Calculated properties

crystal & space group & system & theory & remark & result \\
\hline
Al14Mg3O24 & Cm & native Al interstitial (Al_i), in the growth that favours it most & r2SCAN with HSE06 band edges & further charges may be stable & defect formation energy ΔHD,q (q = +3, EF = EV) -11.86 eV \\
AtCl5Zr2 & Amm2 & - & r2SCAN+rVV10 shifted to the HSE06 gap & - & direct absorption coefficient at 589 nm 19 per μm \\
ilmenite-type O3SnTi & R-3 & Cl substituting for O (Cl_O), in the growth that favours it most & r2SCAN+rVV10 with HSE06 band edges & further charges may be stable & defect formation energy ΔHD,q (q = +1, EF = EV) 0.11 eV \\
CuFe3Sc2 & P6_3/mmc & - & r2SCAN with spin–orbit coupling & - & magneto-crystalline anisotropy energy density K_MCA 0.68 MJ/m³; magnetic anisotropy energy (MAE) 0.13 meV per magnetic atom; μ₀H_a 2.3 T; dimensionless magnetic hardness (κ) 1.25; theoretical maximum energy product 109 kJ/m³ \\